Computed values

| formula | symmetry | functional | remark | result |
|---|---|---|---|---|
| orthorhombic SrS3 | Aea2 | r²SCAN+rVV10 | - | average atomic basin volume of strontium from Bader analysis 18.8 Å3; average atomic basin volume of sulfur from Bader analysis 26.5 Å3 |
| orthorhombic PdPbBaF6 | Aea2 | r2SCAN | - | ΔEf -2.73 eV per atom |
| KPuO2(CO3) | P63/mmc | r2SCAN | - | me* 9.90 m_e |
| monoclinic BeNa4Cl6 | Cc | r²SCAN+rVV10 | - | main component Vzz of the EFG tensor at Be -0.115 ×10²¹ V/m²; electric field gradient asymmetry η at the beryllium nucleus 0.68; magnitude of the Be quadrupole coupling constant 0.148 MHz; highest NQR transition frequency for Be 0.079 MHz |
| CuAu5 | Cmmm | r2SCAN | - | Cu 3d orbital occupancy per atom 9.8; occupied Cu 3d band centre relative to EF -2.30 eV; Au 5d orbital occupancy per atom 9.8; occupied Au 5d band centre relative to EF -4.47 eV |
| rhombohedral Sn2Ni4MnCr | R-3m | r2SCAN | - | absorption cross section per unit volume of a small sphere in water from 400 to 700 nm 19 μm²/μm³; absorption cross section per unit volume of a small sphere in water from 700 to 1350 nm 8.2 μm²/μm³ |
| Cs2RbPaO4 | P2/m | r2SCAN | - | main component Vzz of the EFG tensor at Rb -13.0 ×10²¹ V/m²; electric field gradient asymmetry η at the rubidium nucleus 0.91; magnitude of the Rb quadrupole coupling constant 41.9 MHz; highest NQR transition frequency for Rb 23.7 MHz; main component Vzz of the EFG tensor at Pa 55.1 ×10²¹ V/m²; electric field gradient asymmetry η at the protactinium nucleus 0.24 |
| K2HoWO4(PO4) | Ibca | HSE06 | 4f levels left out | calculated minimum vertical gap between the valence and conduction bands 6.20 eV; calculated E_gap with SO coupling 6.16 eV; calculated min. direct gap (incl. SOC) 6.16 eV |